## alpha-Al2O3 (R-3c), interstitial W, charge +2, spin 1, about S6 symmetry, nucleus: O with 4 Al at 1.86 to 1.97 Å, 4.26 Å from the atom with the most spin, mean of 6 alike
DD-PBE0 on HSE06 geometries results
a_iso(¹⁷O): -0.58 MHz
anisotropic ¹⁷O hyperfine coupling constant b (A∥ = a + 2b): -0.23 MHz
e²qQ/h for ¹⁷O: 2.22 MHz
Voronoi spin population of the atom: 0.002 electrons

## hafnia (Pca21), point defect Ti_{Hf}, charge +1, spin 1/2, about C1 symmetry, nucleus: O with 3 Hf at 2.05 to 2.16 Å, 2.73 Å from the atom with the most spin
PBEsol on HSE06 geometries results
remark: a lower, rearranged state exists; the electron may be partly the host's own
a_iso(¹⁷O): -4.34 MHz
anisotropic ¹⁷O hyperfine coupling constant b (A∥ = a + 2b): -9.88 MHz
e²qQ/h for ¹⁷O: 0.77 MHz
Voronoi spin population of the atom: 0.062 electrons

## HZO (Pc), Ta_{Hf}-O_{i} pair, polar orthorhombic phase, Hf and Zr in alternate (001) planes, charge -2, spin 1/2, about C1 symmetry, nucleus: O with 1 Ta at 2.03 Å, 1 Hf at 2.12 Å and 1 Zr at 2.18 Å, 2.03 Å from the atom with the most spin
PBEsol on HSE06 geometries results
a_iso(¹⁷O): 1.59 MHz
anisotropic ¹⁷O hyperfine coupling constant b (A∥ = a + 2b): -4.67 MHz
e²qQ/h for ¹⁷O: 2.18 MHz
Voronoi spin population of the atom: 0.048 electrons

## hafnium orthosilicate (I41/amd), P_{Si}-V_{Hf} pair, charge 0, spin 1/2, about C1 symmetry, nucleus: O with 1 Si at 1.63 Å and 2 Hf at 2.10 to 2.33 Å, 2.76 Å from the atom with the most spin
PBEsol on HSE06 geometries results
remark: this charge is never the stable one
a_iso(¹⁷O): -4.46 MHz
anisotropic ¹⁷O hyperfine coupling constant b (A∥ = a + 2b): -8.28 MHz
Voronoi spin population of the atom: 0.050 electrons

## anatase TiO2 (I41/amd), Co on Ti's site, charge +2, spin 3/2, about C1 symmetry, nucleus: O with 1 Co at 1.76 Å and 2 Ti at 2.02 to 2.08 Å, 1.76 Å from the atom with the most spin
r2SCAN on HSE06 geometries results
remark: a lower, rearranged state exists; in a test radical the isotropic part was over 25% off the all-electron value
a_iso(¹⁷O): -9.96 MHz
anisotropic ¹⁷O hyperfine coupling constant b (A∥ = a + 2b): -13.8 MHz

## monoclinic ZrO2 (P21/c), Ir on Zr's site, charge +2, spin 3/2, about C1 symmetry, nucleus: O with 1 Ir at 1.94 Å and 3 Zr at 2.29 to 2.67 Å, 1.94 Å from the atom with the most spin
r2SCAN on HSE06 geometries results
remark: in a test radical the isotropic part was over 25% off the all-electron value
a_iso(¹⁷O): -10.7 MHz
anisotropic ¹⁷O hyperfine coupling constant b (A∥ = a + 2b): 6.54 MHz

## monoclinic gallium(III) oxide, Fe_{Ga}-Li_{Ga} pair, charge +1, spin 3, on the Ga site with 4 O at a mean 1.84 Å and the Ga site with 6 O at a mean 2.00 Å, about C1 symmetry, nucleus: O with 1 Fe at 1.71 Å, 1 Li at 1.96 Å and 1 Ga at 2.04 Å, 1.71 Å from the atom with the most spin
r2SCAN on HSE06 geometries results
remark: in a test radical the isotropic part was over 25% off the all-electron value
a_iso(¹⁷O): -6.36 MHz
anisotropic ¹⁷O hyperfine coupling constant b (A∥ = a + 2b): 6.31 MHz

## MgO (Fm-3m), Na on Mg's site next to a vacancy of O, charge 0, spin 1/2, about C4v symmetry, nucleus: O with 6 Mg at 2.09 to 2.11 Å, 4.66 Å from the atom with the most spin, mean of 4 alike
r2SCAN on HSE06 geometries results
remark: in a test radical the isotropic part was over 25% off the all-electron value
a_iso(¹⁷O): -1.40 MHz
anisotropic ¹⁷O hyperfine coupling constant b (A∥ = a + 2b): -0.17 MHz

## rutile stannic oxide (P42/mnm), Ga_{Sn}-N_{O} pair, charge -1, spin 1/2, about C2v symmetry, nucleus: O with 2 Sn at 2.03 to 2.04 Å and 1 Ga at 2.04 Å, 2.85 Å from the atom with the most spin, mean of 4 alike
PBEsol on HSE06 geometries results
a_iso(¹⁷O): -1.08 MHz
anisotropic ¹⁷O hyperfine coupling constant b (A∥ = a + 2b): -3.08 MHz
e²qQ/h for ¹⁷O: 6.16 MHz
Voronoi spin population of the atom: 0.017 electrons

## cubic yttria (Ia-3), point defect Ti_{Y}, charge +2, spin 1/2, on the Y site with 6 O at a mean 2.28 Å, about C1 symmetry, nucleus: O with 3 Y at 2.25 to 2.36 Å, with the most spin
DD-PBE0 on HSE06 geometries results
a_iso(¹⁷O): -42.3 MHz
anisotropic ¹⁷O hyperfine coupling constant b (A∥ = a + 2b): -123 MHz
e²qQ/h for ¹⁷O: -15.1 MHz
Voronoi spin population of the atom: 0.832 electrons

## α-quartz SiO2 (P3221), Cd on Si's site, charge +1, spin 3/2, about C1 symmetry, nucleus: O with 2 Si at 1.61 to 1.63 Å, 5.04 Å from the atom with the most spin
DD-PBE0 on HSE06 geometries results
remark: a lower, rearranged state exists
a_iso(¹⁷O): -3.54 MHz
anisotropic ¹⁷O hyperfine coupling constant b (A∥ = a + 2b): -4.93 MHz
e²qQ/h for ¹⁷O: -5.33 MHz
Voronoi spin population of the atom: 0.074 electrons

## tetragonal STO, point defect Rh_{Ti}, charge 0, spin 1/2, about C1 symmetry, nucleus: O with 1 Ti at 1.95 Å, 1 Rh at 1.96 Å and 3 Sr at 2.68 to 2.76 Å, 1.96 Å from the atom with the most spin, mean of 2 alike
HSE06 hybrid DFT results
remark: some of the distortion may be the host's own
a_iso(¹⁷O): -3.83 MHz
anisotropic ¹⁷O hyperfine coupling constant b (A∥ = a + 2b): -10.8 MHz
e²qQ/h for ¹⁷O: -4.94 MHz
asymmetry parameter η: 0.37
Voronoi spin population of the atom: 0.063 electrons
s contribution to the site's PAW-sphere spin magnetisation: 0.001 electrons